Computed values

| crystal | symmetry | system | theory | remark | volume [Å³/atom] |
|---|---|---|---|---|---|
| Ta3In | P4/mmm, tetragonal | +2.4% biaxial strain in the (100) plane | WC | - | 18.9 |
| NdNi4Ag | F-43m | - | DFT-PBEsol | doubtful | 13.8 |